{"formula": "the aqueous cleavage of the Ge-H bond of GeH(GeH3)2-H (a cluster model of germanium) by HF", "case": "6 further explicit waters, etchant at 1 mol/L, direct path with no adduct", "xc": "LC-ωPBE-D3(BJ)/SMD//B3LYP-D4", "remark": "this method missed its lab check", "reactant-complex free energy at 25 °C, referenced to the free reactants [kJ/mol]": 27.6, "Gibbs free energy of activation for Ge–F bond formation, Ge–H bond cleavage and H transfer at 25 °C relative to the separated reactants [kJ/mol]": 141.2, "ΔG of the product complex vs. separated reactants (25 °C) [kJ/mol]": 32.8}
{"formula": "the aqueous cleavage of the Si-Si bond of SiH2(OH)-SiH2BH3⁻ (a cluster model of boron-doped silicon) by HF", "case": "3 further explicit waters, etchant at 1 mol/L, associative path", "xc": "ωB97M-V/SMD//B3LYP-D4", "remark": "this method missed its lab check", "reactant-complex free energy at 25 °C, referenced to the free reactants [kJ/mol]": 21.8, "Gibbs energy of the addition intermediate at 25 °C measured from the isolated reactants [kJ/mol]": 72.9, "Gibbs free energy of TS2 (Si–Si cleavage and H transfer) relative to the separated reactants at 25 °C [kJ/mol]": 136.8, "ΔG of the product complex vs. separated reactants (25 °C) [kJ/mol]": -99.1}
{"formula": "the aqueous cleavage of the Si-N bond of Si(OH)2-NH in the ring Si(OH)2NH(SiH2NH)3 (a cluster model of silicon nitride) by water (helped by H3PO4)", "case": "3 further explicit waters, etchant at 1 mol/L, associative path", "xc": "r²SCAN-D4/SMD//B3LYP-D4", "remark": "this method missed its lab check", "reactant-complex free energy at 25 °C, referenced to the free reactants [kJ/mol]": 19.7, "Gibbs free energy of the first transition state (Si-O bond formation) relative to the separated reactants at 25 °C [kJ/mol]": 46.5, "G(first intermediate, adduct) − G(separated reactants) at 25 °C [kJ/mol]": 32.4, "free energy of the hydrogen-transfer transition state TS2 with respect to the isolated reactants at 25 °C [kJ/mol]": 45.0, "Gibbs free energy change from the separated reactants to the second intermediate, an adduct, at 25 °C [kJ/mol]": 31.7, "ΔG‡ for Si-N bond cleavage via TS3 measured from the separated reactants at 25 °C [kJ/mol]": 39.6}
{"formula": "Si–Si bond scission by HF2⁻ in water for the silicon model cluster SiH2(SiH3)–SiH3", "case": "3 additional explicit water molecules, 1 M etchant, associative mechanism", "xc": "r²SCAN-D4/SMD//B3LYP-D4", "remark": "this method missed its lab check", "reactant-complex free energy at 25 °C, referenced to the free reactants [kJ/mol]": 29.0, "Gibbs free energy of the first transition state (Si-F bond formation and 2 H transfers) relative to the separated reactants at 25 °C [kJ/mol]": 66.4, "G(first intermediate, adduct) − G(separated reactants) at 25 °C [kJ/mol]": 60.6, "free energy of intermediate 2, with the bond cleaved and a new group on the centre, relative to the isolated reactants at 25 °C [kJ/mol]": 104.5, "ΔG(INT3) vs. separated reactants (bond broken, new group on the center, 25 °C) [kJ/mol]": 100.5, "ΔG_TS4 relative to the sum of the isolated reactants (transfer of 2 H, T = 25 °C) [kJ/mol]": 94.4}
{"formula": "Ge–Si bond oxidation in GeF3-SiH3 (SiGe model cluster) by aqueous HO2⁻", "case": "3 additional explicit water molecules, 1 M etchant, stepwise oxidation", "xc": "LC-ωPBE-D3(BJ)/SMD//B3LYP-D4", "remark": "this method missed its lab check", "reactant-complex free energy at 25 °C, referenced to the free reactants [kJ/mol]": 27.0, "G_INT − ΣG(isolated reactants) at 25 °C for the bond-broken intermediate with the vacated site unoccupied [kJ/mol]": -109.0, "Gibbs energy of the second transition state relative to the separated reactants (Ge-O forms and O-O breaks, 25 °C) [kJ/mol]": -19.3, "ΔG of the product complex vs. separated reactants (25 °C) [kJ/mol]": -511.0}
{"formula": "HCl attack on a Sc(OH)2(H2O)-NHSc(OH)2(H2O) cluster representing ScN with Sc–N bond rupture in aqueous medium", "case": "with 3 extra waters treated explicitly, 1 mol L⁻¹ preassembled etchant, metal first coordinates the incoming group", "xc": "PBE0-D3(BJ)/SMD//B3LYP-D4", "remark": "this method missed its lab check; includes the metal's uptake of water; the metal may hold too few waters; forms with a further bridge, which can be much lower, were left out", "reactant-complex free energy at 25 °C, referenced to the free reactants [kJ/mol]": -105.4, "Gibbs free energy of the first transition state (Sc-Cl bond formation) relative to the separated reactants at 25 °C [kJ/mol]": -64.7, "G_rel of the intermediate after coordination of a new non-water ligand to the metal and before bond cleavage (25 °C, reference: separated reactants) [kJ/mol]": -104.2, "G(TS2) − G(separated reactants) for Sc–N bond breaking with H transfer at 25 °C [kJ/mol]": -51.1, "ΔG of the product complex vs. separated reactants (25 °C) [kJ/mol]": -140.6}
{"formula": "cleavage of the Ti–O bond of the titanium silicate cluster model Ti(OH)3-OSi(OH)3 by OH⁻ in water", "case": "reactants plus 3 explicit H2O, etchant conc. 1 M, hydrolysis route", "xc": "LC-ωPBE-D3(BJ)/SMD//B3LYP-D4", "remark": "this method missed its lab check; includes the metal's uptake of water; the metal may hold too few waters; forms with a further bridge, which can be much lower, were left out", "reactant-complex free energy at 25 °C, referenced to the free reactants [kJ/mol]": -50.6, "ΔG of the product complex vs. separated reactants (25 °C) [kJ/mol]": -29.4}
{"formula": "Si wet-etch reaction in which two HF molecules cleave the Si-Si bond of the model cluster Si(OH)3-SiH3 in water", "case": "1 M pre-complexed etchant, +3 explicit H2O, associative route", "xc": "ωB97M-V/C-PCM//B3LYP-D4", "remark": "this method missed its lab check", "reactant-complex free energy at 25 °C, referenced to the free reactants [kJ/mol]": 30.4, "Gibbs free energy of the first transition state (Si-F bond formation) relative to the separated reactants at 25 °C [kJ/mol]": 65.7, "Gibbs energy of the addition intermediate at 25 °C measured from the isolated reactants [kJ/mol]": 35.6, "Gibbs free energy of TS2 (Si–Si cleavage and H transfer) relative to the separated reactants at 25 °C [kJ/mol]": 90.0, "ΔG of the product complex vs. separated reactants (25 °C) [kJ/mol]": -113.2}
{"formula": "Si-O bond breaking (silylated oxide or low-k film cluster: Si(CH3)3-OSi(OH)3, etching species: H2F3⁻, solvent: water)", "case": "microsolvated by 3 additional H2O, c(etchant) = 1 mol/L, direct path without an adduct", "xc": "r²SCAN-D4/SMD//B3LYP-D4", "remark": "this method missed its lab check", "reactant-complex free energy at 25 °C, referenced to the free reactants [kJ/mol]": 0.6, "Gibbs free energy of the transition state (Si–F formation, Si–O cleavage, 2 H transfers) relative to the separated reactants at 25 °C [kJ/mol]": 73.5, "ΔG of the product complex vs. separated reactants (25 °C) [kJ/mol]": 0.8}
{"formula": "aqueous-phase Si–Cl bond scission in SiCl2(OH)-Cl by water (aided by HF)", "case": "3 additional explicit water molecules, 1 M etchant, associative mechanism", "xc": "r²SCAN-D4/SMD//B3LYP-D4", "remark": "this method missed its lab check", "reactant-complex free energy at 25 °C, referenced to the free reactants [kJ/mol]": 12.7, "G_rel of the Si–O bond-forming, H-transfer transition state TS1 (25 °C, zero at separated reactants) [kJ/mol]": 43.7, "G(first intermediate, adduct) − G(separated reactants) at 25 °C [kJ/mol]": 27.1, "Gibbs energy ΔG at 25 °C of transition state 2 (2 hydrogen transfers) referenced to infinitely separated reactants [kJ/mol]": 23.6, "Gibbs free energy change from the separated reactants to the second intermediate, an adduct, at 25 °C [kJ/mol]": 10.7, "TS3 free energy vs. free reactants (H transfer with Si-Cl bond rupture, 25 °C) [kJ/mol]": 24.0}
{"formula": "the aqueous cleavage of the Si-O bond of Si(OSiH3)2(OH)-OSiH3 (a cluster model of SiO2) by HF with H3O⁺", "case": "3 further explicit waters, etchant at 1 mol/L, its parts already together, associative path", "xc": "ωB97M-V/SMD//B3LYP-D4", "remark": "this method missed its lab check", "reactant-complex free energy at 25 °C, referenced to the free reactants [kJ/mol]": 26.1, "G_rel of the Si–F bond-forming, H-transfer transition state TS1 (25 °C, zero at separated reactants) [kJ/mol]": 68.4, "G(first intermediate, adduct) − G(separated reactants) at 25 °C [kJ/mol]": 50.1, "free energy of the hydrogen-transfer transition state TS2 with respect to the isolated reactants at 25 °C [kJ/mol]": 50.9, "Gibbs free energy change from the separated reactants to the second intermediate, an adduct, at 25 °C [kJ/mol]": 37.3, "ΔG of the product complex vs. separated reactants (25 °C) [kJ/mol]": 19.1}
{"formula": "the aqueous oxidation of the Si-Si bond of Si(SiH3)2(OH)-SiH3 (a cluster model of silicon) by HO2⁻", "case": "no further explicit waters, etchant at 1 mol/L, multistep oxidation", "xc": "DLPNO-CCSD(T)/CBS//B3LYP-D4 plus ωB97M-V/SMD solvation", "remark": "this method missed its lab check; with so few waters the separated reactants lie too high, so the etchant seems too reactive", "reactant-complex free energy at 25 °C, referenced to the free reactants [kJ/mol]": -31.1, "G_rel of the Si–O bond-forming, H-transfer transition state TS1 (25 °C, zero at separated reactants) [kJ/mol]": 11.9, "Gibbs energy of the addition intermediate at 25 °C measured from the isolated reactants [kJ/mol]": -27.1, "relative Gibbs energy of TS2 at 25 °C (forming Si-O, breaking Si-Si and O-O, transferring H, separated reactants = 0) [kJ/mol]": -19.1, "ΔG of the product complex vs. separated reactants (25 °C) [kJ/mol]": -557.6}
{"formula": "aqueous cleavage of the P-O bond of PO(OH)2-OPO(OH)2 (a cluster model of phosphosilicate glass) by HF with H3O⁺", "case": "1 M pre-complexed etchant, +3 explicit H2O, associative route", "xc": "LC-ωPBE-D3(BJ)/SMD//B3LYP-D4", "remark": "this method missed its lab check", "reactant-complex free energy at 25 °C, referenced to the free reactants [kJ/mol]": -14.1, "Gibbs free energy of the first transition state (P-F bond formation and 3 H transfers) relative to the separated reactants at 25 °C [kJ/mol]": 61.2, "G(first intermediate, adduct) − G(separated reactants) at 25 °C [kJ/mol]": 50.6, "Gibbs free energy change from the separated reactants to the second intermediate, an adduct, at 25 °C [kJ/mol]": 22.7, "TS3 free energy vs. free reactants (H transfer with P-O bond rupture, 25 °C) [kJ/mol]": 35.1, "ΔG of the product complex vs. separated reactants (25 °C) [kJ/mol]": -31.5}
{"formula": "aqueous cleavage of the In-O bond of In(OH)2(H2O)-OSi(OH)3 (a cluster model of a silicate of In) by acid hydrolysis with H3O⁺", "case": "reactants plus 3 explicit H2O, etchant conc. 1 M, hydrolysis route", "xc": "LC-ωPBE-D3(BJ)/SMD//B3LYP-D4", "remark": "this method missed its lab check; includes the metal's uptake of water; the metal may hold too few waters; forms with a further bridge, which can be much lower, were left out", "reactant-complex free energy at 25 °C, referenced to the free reactants [kJ/mol]": -48.1, "G(TS) − ΣG(isolated reactants) for In–O bond cleavage at 25 °C [kJ/mol]": -7.1, "ΔG of the product complex vs. separated reactants (25 °C) [kJ/mol]": -16.9}
{"formula": "Si–N bond rupture upon HF attack on the silicon nitride model compound Si(NHSiH3)F2-NHSiH3 in aqueous media", "case": "3 additional explicit water molecules, 1 M etchant, associative mechanism", "xc": "ωB97M-V/SMD//B3LYP-D4", "remark": "this method missed its lab check", "reactant-complex free energy at 25 °C, referenced to the free reactants [kJ/mol]": 30.4, "Gibbs free energy of the first transition state (Si-F bond formation and 2 H transfers) relative to the separated reactants at 25 °C [kJ/mol]": 40.1, "G(first intermediate, adduct) − G(separated reactants) at 25 °C [kJ/mol]": 16.9, "Gibbs free energy change from the separated reactants to the second intermediate, an adduct, at 25 °C [kJ/mol]": -16.4, "ΔG of the product complex vs. separated reactants (25 °C) [kJ/mol]": -44.2}
{"formula": "aqueous cleavage of the Si-N bond of SiH(NH2)2-NHSiH3 (a cluster model of hydrogen-rich nitride or polysilazane) by F⁻", "case": "3 additional explicit water molecules, 1 M etchant, associative mechanism", "xc": "LC-ωPBE-D3(BJ)/SMD//B3LYP-D4", "remark": "this method missed its lab check", "reactant-complex free energy at 25 °C, referenced to the free reactants [kJ/mol]": 29.0, "Gibbs free energy of the first transition state (Si-F bond formation) relative to the separated reactants at 25 °C [kJ/mol]": 56.5, "G(first intermediate, adduct) − G(separated reactants) at 25 °C [kJ/mol]": 42.8, "free energy of the hydrogen-transfer transition state TS2 with respect to the isolated reactants at 25 °C [kJ/mol]": 67.0, "Gibbs free energy change from the separated reactants to the second intermediate, an adduct, at 25 °C [kJ/mol]": 67.6, "ΔG‡ for Si-N bond cleavage via TS3 measured from the separated reactants at 25 °C [kJ/mol]": 78.0}
{"formula": "aqueous-phase indium–phosphorus bond oxidation of In(OH)2(H2O)-PH2 (a model cluster for InP) with H2O2 as the oxidizing agent and H3O⁺ present", "case": "3 additional explicit water molecules, 1 M preassociated etchant, stepwise oxidation", "xc": "PBE0-D3(BJ)/SMD//B3LYP-D4", "remark": "this method missed its lab check; includes the metal's uptake of water; the metal may hold too few waters", "reactant-complex free energy at 25 °C, referenced to the free reactants [kJ/mol]": -60.9, "Gibbs energy of the first transition state relative to the separated reactants (P-O forms, O-O breaks and 2 H transfers, 25 °C) [kJ/mol]": 34.0, "Gibbs energy of the first intermediate relative to the separated reactants (with the bond whole and no new group other than water on the metal after the oxidant has split, 25 °C) [kJ/mol]": -356.1, "Gibbs energy of the second intermediate relative to the separated reactants (with the bond whole and a new group other than water on the metal after the oxidant has split, 25 °C) [kJ/mol]": -358.1, "Gibbs energy ΔG of transition state 3 (indium–oxygen bond formation) at 25 °C with respect to the reactants at infinite separation [kJ/mol]": -336.9, "Gibbs energy of the third intermediate relative to the separated reactants (with the bond whole and a new group other than water on the metal after the oxidant has split, 25 °C) [kJ/mol]": -352.3}
{"formula": "the aqueous oxidation of the Si-Si bond of SiH2(SiH3)-SiH3 (a cluster model of silicon) by H2O2 with F⁻", "case": "3 further explicit waters, etchant at 1 mol/L, its parts already together, multistep oxidation", "xc": "ωB97M-V/SMD//B3LYP-D4", "remark": "this method missed its lab check", "reactant-complex free energy at 25 °C, referenced to the free reactants [kJ/mol]": 23.5, "Gibbs free energy of the first transition state (Si-O bond formation and 2 H transfers) relative to the separated reactants at 25 °C [kJ/mol]": 77.8, "Gibbs energy change on forming the intermediate (bond not yet broken) from the isolated reactants at 25 °C [kJ/mol]": 74.9, "ΔG(TS2) vs. separated reactants (Si–O forming, Si–Si and O–O breaking, 4 H transfers, 25 °C) [kJ/mol]": 106.0, "ΔG of the product complex vs. separated reactants (25 °C) [kJ/mol]": -478.4}
{"formula": "aqueous oxidation of the Si-H bond of Si(SiH3)3-H (a cluster model of silicon) by H2O2 with HF", "case": "one-step oxidation mechanism, with 3 additional explicit waters, etchant as a preformed complex at 1 M", "xc": "LC-ωPBE-D3(BJ)/SMD//B3LYP-D4", "remark": "this method missed its lab check", "reactant-complex free energy at 25 °C, referenced to the free reactants [kJ/mol]": 21.6, "G(TS) − G(separated reactants) at 25 °C for the step that forms Si–O and H–O, breaks Si–H and O–O and transfers 4 H [kJ/mol]": 182.0, "ΔG of the product complex vs. separated reactants (25 °C) [kJ/mol]": -384.4}
{"formula": "aqueous oxidation of the Si-Si bond of SiF-Si under the dimer of a nine-atom cage cut from Si(100) and capped with H (a cluster model of silicon) by H2O2", "case": "3 additional explicit water molecules, 1 M etchant, stepwise oxidation", "xc": "LC-ωPBE-D3(BJ)/SMD//B3LYP-D4", "remark": "this method missed its lab check", "reactant-complex free energy at 25 °C, referenced to the free reactants [kJ/mol]": 31.0, "G_rel of the Si–O bond-forming, H-transfer transition state TS1 (25 °C, zero at separated reactants) [kJ/mol]": 80.4, "Gibbs energy of the addition intermediate at 25 °C measured from the isolated reactants [kJ/mol]": 75.0, "ΔG(TS2) vs. separated reactants (Si–O forming, Si–Si and O–O breaking, 2 H transfers, 25 °C) [kJ/mol]": 103.1, "ΔG of the product complex vs. separated reactants (25 °C) [kJ/mol]": -476.8}
{"formula": "Si–N hydrolysis (cluster: Si(OH)3-NHSi(CH3)3, model for: SiCN, reagent and solvent: water)", "case": "neat H₂O, associative path, 3 added explicit H₂O", "xc": "ωB97M-V/C-PCM//B3LYP-D4", "remark": "this method missed its lab check", "reactant-complex free energy at 25 °C, referenced to the free reactants [kJ/mol]": 16.1, "Gibbs free energy of the first transition state (Si-O bond formation and 2 H transfers) relative to the separated reactants at 25 °C [kJ/mol]": 81.0, "Gibbs energy of the addition intermediate at 25 °C measured from the isolated reactants [kJ/mol]": 29.6, "Gibbs energy at 25 °C of the second transition state, where the silicon–nitrogen bond breaks, referenced to infinitely separated reactants [kJ/mol]": 26.5, "ΔG of the product complex vs. separated reactants (25 °C) [kJ/mol]": -20.6}
{"formula": "Si-H bond cleavage in Si(GeH3)3-H (SiGe cluster model) by aqueous OH⁻", "case": "3 additional explicit water molecules, 1 M etchant, associative mechanism", "xc": "ωB97M-V/SMD//B3LYP-D4", "remark": "this method missed its lab check", "reactant-complex free energy at 25 °C, referenced to the free reactants [kJ/mol]": 31.3, "Gibbs free energy of the first transition state (Si-O bond formation) relative to the separated reactants at 25 °C [kJ/mol]": 54.9, "G(first intermediate, adduct) − G(separated reactants) at 25 °C [kJ/mol]": 27.2, "Gibbs energy at 25 °C of the second transition state, where the silicon–hydrogen bond breaks, referenced to infinitely separated reactants [kJ/mol]": 78.4, "free energy of intermediate 2, with the bond cleaved and a new group on the centre, relative to the isolated reactants at 25 °C [kJ/mol]": 63.8, "ΔG of the product complex vs. separated reactants (25 °C) [kJ/mol]": -57.2}
{"formula": "the aqueous cleavage of the Si-N bond of Si(OSi(OH)3)(OH)2-NHSiH3 (a cluster model of nitride with silica on it) by water (helped by H3PO4)", "case": "3 further explicit waters, etchant at 1 mol/L, associative path", "xc": "LC-ωPBE-D3(BJ)/SMD//B3LYP-D4", "remark": "this method missed its lab check", "reactant-complex free energy at 25 °C, referenced to the free reactants [kJ/mol]": 13.7, "Gibbs free energy of the first transition state (Si-O bond formation) relative to the separated reactants at 25 °C [kJ/mol]": 40.2, "Gibbs energy of the addition intermediate at 25 °C measured from the isolated reactants [kJ/mol]": 18.3, "G(TS2) − G(separated reactants) for Si–N bond breaking with H transfer at 25 °C [kJ/mol]": 37.0, "ΔG of the product complex vs. separated reactants (25 °C) [kJ/mol]": -40.8}
{"formula": "H3PO4 attack on a Si(OSiH3)(OH)2-OSiH3 cluster representing SiO2 with Si–O bond rupture in aqueous medium", "case": "3 additional explicit water molecules, 1 M etchant, associative mechanism", "xc": "LC-ωPBE-D3(BJ)/SMD//B3LYP-D4", "remark": "this method missed its lab check", "reactant-complex free energy at 25 °C, referenced to the free reactants [kJ/mol]": 21.9, "G(first intermediate, adduct) − G(separated reactants) at 25 °C [kJ/mol]": 51.4, "free energy of the hydrogen-transfer transition state TS2 with respect to the isolated reactants at 25 °C [kJ/mol]": 64.3, "Gibbs free energy change from the separated reactants to the second intermediate, an adduct, at 25 °C [kJ/mol]": 64.0, "ΔG of the product complex vs. separated reactants (25 °C) [kJ/mol]": 23.8}